First-principles data

[diffusion Monte Carlo on cohesion (with LDA's fixed nodes)] barium magnesium nitride BaMg2N2 [P-3m1]: cohesive energy by diffusion Monte Carlo = 3.62 eV per atom
[diffusion Monte Carlo on cohesion (with LDA's fixed nodes)] zirconium(IV) oxide [P42/nmc]: cohesive energy by diffusion Monte Carlo = 7.62 eV per atom [lab value: ZrO2 (monoclinic, P21/c): cohesive energy = 7.63 eV per atom (atomization enthalpy at 298 K, thermochemical cycle)]
[diffusion Monte Carlo on cohesion (with LDA's fixed nodes)] barium selenate [Pnma]: cohesive energy by diffusion Monte Carlo = 4.47 eV per atom
[diffusion Monte Carlo on cohesion (with LDA's fixed nodes)] MgSeO4 [Cmcm]: cohesive energy by diffusion Monte Carlo = 4.12 eV per atom
[diffusion Monte Carlo on cohesion (with LDA's fixed nodes)] elemental bromine [Cmce]: cohesive energy by diffusion Monte Carlo = 1.35 eV per atom [lab value: cohesive energy = 1.22 eV per atom (orthorhombic)]
[diffusion Monte Carlo on cohesion (with LDA's fixed nodes)] NaCaP3O9 [P-1]: cohesive energy by diffusion Monte Carlo = 5.31 eV per atom
[diffusion Monte Carlo on cohesion (with LDA's fixed nodes)] yttrium carbide Y4C3 [I-43d]: cohesive energy by diffusion Monte Carlo = 6.03 eV per atom
[diffusion Monte Carlo on cohesion (with LDA's fixed nodes)] Sb2O5 [C2/c]: cohesive energy by diffusion Monte Carlo = 4.30 eV per atom [lab value: cohesive energy = 4.2 eV per atom]
[diffusion Monte Carlo on cohesion (with LDA's fixed nodes)] 1T-zirconium disulphide: cohesive energy by diffusion Monte Carlo = 5.70 eV per atom [lab value: cohesive energy = 5.98 eV per atom (heats of formation)]
[diffusion Monte Carlo on cohesion (with LDA's fixed nodes)] KCa2(HPO4)(H2PO4)3·2H2O [P1]: cohesive energy by diffusion Monte Carlo = 4.60 eV per atom
[diffusion Monte Carlo on cohesion (with LDA's fixed nodes)] Be3P2 [I-42d]: cohesive energy by diffusion Monte Carlo = 3.64 eV per atom
[diffusion Monte Carlo on cohesion (with LDA's fixed nodes)] Na2Mg2TeO6 [C2221]: cohesive energy by diffusion Monte Carlo = 4.23 eV per atom
[diffusion Monte Carlo on cohesion (with LDA's fixed nodes)] MgB2C2 [Cmce]: cohesive energy by diffusion Monte Carlo = 5.99 eV per atom
[diffusion Monte Carlo on cohesion (with LDA's fixed nodes)] rock-salt SrS [Fm-3m]: cohesive energy by diffusion Monte Carlo = 4.76 eV per atom [lab value: cohesive energy = 212 kcal/mol (0 K)]
[diffusion Monte Carlo on cohesion (with LDA's fixed nodes)] Ca4SbPO [I4mm]: cohesive energy by diffusion Monte Carlo = 4.12 eV per atom
[diffusion Monte Carlo on cohesion (with LDA's fixed nodes)] selenious anhydride [Ama2]: cohesive energy by diffusion Monte Carlo = 3.32 eV per atom
[diffusion Monte Carlo on cohesion (with LDA's fixed nodes)] Be11CAs6 [R3]: cohesive energy by diffusion Monte Carlo = 3.54 eV per atom
[diffusion Monte Carlo on cohesion (with LDA's fixed nodes)] Be11CP6 [R3]: cohesive energy by diffusion Monte Carlo = 3.82 eV per atom
[diffusion Monte Carlo on cohesion (with LDA's fixed nodes)] ZrBr2 [R3m]: cohesive energy by diffusion Monte Carlo = 4.45 eV per atom
[diffusion Monte Carlo on cohesion (with LDA's fixed nodes)] lithium calcium nitride LiCaN [Pnma]: cohesive energy by diffusion Monte Carlo = 3.49 eV per atom
[diffusion Monte Carlo on cohesion (with LDA's fixed nodes)] B4C [Cm]: cohesive energy by diffusion Monte Carlo = 6.50 eV per atom [lab value: B4C (R-3m): cohesive energy = 6.26 eV per atom]
[diffusion Monte Carlo on cohesion (with LDA's fixed nodes)] NaClF2 [C2/m]: cohesive energy by diffusion Monte Carlo = 2.67 eV per atom
[diffusion Monte Carlo on cohesion (with LDA's fixed nodes)] Mg5I2O12 [R-3]: cohesive energy by diffusion Monte Carlo = 4.02 eV per atom
[diffusion Monte Carlo on cohesion (with LDA's fixed nodes)] lithium calcium aluminum arsenide LiCaAlAs2 [P3m1]: cohesive energy by diffusion Monte Carlo = 3.52 eV per atom